DFT results

formula; system; functional; remark; result
bare amorphous Al2O3; Si atom (bonded to 2 H and 2 Cl) of intact adsorbed SiH2Cl2, coverage 0.90 per nm²; r2SCAN+rVV10; "one small patch, and a learned potential made the glass; at best metastable, as a reacted form is lower"; "Si–H bond length 1.47 Å; Si-Cl bond length (min) 2.03 Å; longest Si–Cl bond length 2.11 Å; vertical position with respect to the top non-H surface atom prior to adsorption 2.0 Å"
clean anatase TiO2(101); "Si atom (in Cl2HSi; bonded to H and 2 Cl, and to O of the surface) of reacted SiHCl3 (split into Cl2HSi (on O and Ti) and Cl (on Ti)), coverage 0.86 per nm²"; r2SCAN+rVV10; other products may be lower; "Si–H bond length 1.46 Å; Si–Cl bond length 2.08 Å; Si(adsorbate)-O(surface) bond distance 1.61 Å; vertical position with respect to the top non-H surface atom prior to adsorption 1.6 Å"